crystal; case; theory; remark; charge state with the lowest formation energy at every Fermi level in the Al0.25Ga0.75N gap [e]
nitrogen-vacancy–oxygen complex near the interface of Al2O3-capped Al0.25Ga0.75N(0001); 1.5 Å into the Al0.25Ga0.75N from interface 1, the Ga face, (0001), of Al0.25Ga0.75N against Al2O3; HSE06 hybrid DFT; "one site in one model; shallow levels aren't counted"; 1
O substituted for the threefold N of a dangling bond backed by two Si and one Ga, near the interface of Si3N4 with the polar faces of Al0.25Ga0.75N; 1.3 Å into the amorphous Si3N4 from interface 1, the metal face, (0001), of Al0.25Ga0.75N against Si3N4; HISS; "one site in one model; shallow levels aren't counted"; 0.00